DFT results

1. titanium dioxide (TiO₂) in Fd3̄m, No. 227: DFT (r2SCAN) shear modulus of elasticity 18 GPa, tensile modulus 52 GPa; vs experiment: TiO2 (phase not stated): shear modulus = 111 GPa, Young's modulus = 282 GPa (ceramic, 298 K, extrapolated to zero porosity)
2. W₂Si₃As₃TeS₃ in P6̄, No. 174: r²SCAN+rVV10 shear modulus of elasticity 23 GPa, tensile modulus 58 GPa
3. CdRbCsSiSe₄ in Pca2₁, No. 29: DFT (r2SCAN) shear modulus of elasticity 10 GPa, tensile modulus 27 GPa
4. GaLiAs₄ in F222, No. 22: r²SCAN+rVV10 shear modulus of elasticity 21 GPa, tensile modulus 53 GPa
5. Be₂PN₃ in Cmc2₁, No. 36: r²SCAN+rVV10 shear modulus of elasticity 195 GPa, tensile modulus 459 GPa
6. γ2-Mn5Al8 in R3m: DFT (r2SCAN) shear modulus of elasticity 68 GPa, tensile modulus 163 GPa
7. AlMgF₅ in Immm, No. 71: DFT (r2SCAN) shear modulus of elasticity 52 GPa, tensile modulus 134 GPa
8. Hg₂AgPO₄ in Pbam, No. 55: DFT (r2SCAN) shear modulus of elasticity 26 GPa, tensile modulus 69 GPa
9. lanthanum cuprate (La₂CuO₄) in Cmce, No. 64: r²SCAN+U shear modulus of elasticity 65 GPa, tensile modulus 169 GPa; vs experiment: shear modulus = 62.92 GPa (ceramic, corrected to zero porosity), Young's modulus = 161.1 GPa (ceramic, corrected to zero porosity)
10. TiCuGd₂O₆ in P2₁/m, No. 11: DFT (r2SCAN) shear modulus of elasticity 77 GPa, tensile modulus 200 GPa
11. MoNb₂Se in P4/nmm, No. 129: DFT (r2SCAN) shear modulus of elasticity 42 GPa, tensile modulus 106 GPa
12. PdSrH₆ in F4̄3m, No. 216: r²SCAN+rVV10 shear modulus of elasticity 9 GPa, tensile modulus 24 GPa
13. Pd₂B in Pnnm, No. 58: DFT (r2SCAN) shear modulus of elasticity 49 GPa, tensile modulus 136 GPa
14. MoHgAs₂Se₂ in P3m1, No. 156: r²SCAN+rVV10 shear modulus of elasticity 21 GPa, tensile modulus 53 GPa
15. In₅SnO₁₂H₆ in P1, No. 1: DFT (r2SCAN) shear modulus of elasticity 65 GPa, tensile modulus 168 GPa
16. InV3O9 in P21/m: r²SCAN+U shear modulus of elasticity 46 GPa, tensile modulus 120 GPa
17. AlZrAs in P4/nmm, No. 129: DFT (r2SCAN) shear modulus of elasticity 45 GPa, tensile modulus 115 GPa
18. MoWB₄ in R3m, No. 160: DFT (r2SCAN) shear modulus of elasticity 240 GPa, tensile modulus 577 GPa
19. RhLi₅N₄ in P4/m, No. 83: DFT (r2SCAN) shear modulus of elasticity 82 GPa, tensile modulus 194 GPa
20. IrNi₆Li₂H₉ in P3̄1m, No. 162: DFT (r2SCAN) shear modulus of elasticity 62 GPa, tensile modulus 164 GPa
21. CdHgTe₂ in I4̄2d, No. 122: r²SCAN+rVV10 shear modulus of elasticity 13 GPa, tensile modulus 37 GPa
22. CoBa₂NaN₂ in P4₂/mnm, No. 136: DFT (r2SCAN) shear modulus of elasticity 21 GPa, tensile modulus 55 GPa
23. Li3Cd2SiAs in P-4m2: DFT (r2SCAN) shear modulus of elasticity 36 GPa, tensile modulus 87 GPa
24. PdCa₂H₄ in Pnma, No. 62: DFT (r2SCAN) shear modulus of elasticity 29 GPa, tensile modulus 76 GPa
25. silver diphosphide (AgP₂) in P2₁/c, No. 14: DFT (r2SCAN) shear modulus of elasticity 29 GPa, tensile modulus 78 GPa
26. TcFe₂CoO₆ in R3, No. 146: r²SCAN+U shear modulus of elasticity 82 GPa, tensile modulus 218 GPa
27. Ba₂SiSb₄ in C2/m, No. 12: DFT (r2SCAN) shear modulus of elasticity 15 GPa, tensile modulus 39 GPa
28. HgCa₂As₂ in Cmc2₁, No. 36: DFT (r2SCAN) shear modulus of elasticity 28 GPa, tensile modulus 69 GPa
29. Al₁₄Ga₄Zn₂MgSc₂Li in P4mm, No. 99: DFT (r2SCAN) shear modulus of elasticity 47 GPa, tensile modulus 119 GPa
30. triclinic tungsten trioxide: DFT (r2SCAN) shear modulus of elasticity 44 GPa, tensile modulus 97 GPa
31. V₇Nb₂Ta₂Ge in P3̄m1, No. 164: DFT (r2SCAN) shear modulus of elasticity 72 GPa, tensile modulus 192 GPa
32. AlNa₅KAs₃ in P2₁/c, No. 14: DFT (r2SCAN) shear modulus of elasticity 14 GPa, tensile modulus 35 GPa